Computed values

MACE-MPA-0 (machine-learned potential) run on NaScMnCl6 (space group P312) (remark: doubtful: it relaxed to a cell whose proportions differ from the given one's by over 8%; without LO-TO splitting) finished: maximum zone-center phonon frequency (no LO-TO splitting) = 254 cm⁻¹
r²SCAN run on LaGaIn2O6 (space group R-3) (remark: without LO-TO splitting) finished: maximum zone-center phonon frequency (no LO-TO splitting) = 594 cm⁻¹